- tetragonal Sr2PdCu3Sb4 (P-4m2): DFT (r2SCAN) unscreened plasma energy of free electrons 4.29 eV, least unscreened plasma energy over polarisations 3.09 eV, lowest plasmon 13.42 eV, sunlight absorbed by an opaque piece 43 %, daylight through a 10 nm film 47 %, width of hyperbolic range 0.00 eV
- monoclinic SrAgZnF6 (C2/c): DFT (r2SCAN) gap slope with pressure -26.5 meV/GPa, calculated gap slope with log volume 1.61 eV, calculated least direct gap slope with log volume 1.59 eV, log moment slope with log volume 0.06, hydrostatic bulk modulus 60.8 GPa
- tetragonal Y11Al2Ge8 (I4/mmm): DFT (r2SCAN) (remark: metallic, and in good metals electrons carry most of the heat) bulk over shear modulus 1.71, longitudinal sound speed 5.02 km/s, transverse sound speed 2.88 km/s, mean sound speed 3.20 km/s, Debye temperature 332 K, minimum lattice thermal conductivity 0.73 W/(m K)
- monoclinic C5H4N2O5Pb (P2_1/c): r2SCAN+rVV10 bulk over shear modulus 1.98, longitudinal sound speed 3.47 km/s, transverse sound speed 1.91 km/s, mean sound speed 2.13 km/s, Debye temperature 289 K, minimum lattice thermal conductivity 0.84 W/(m K)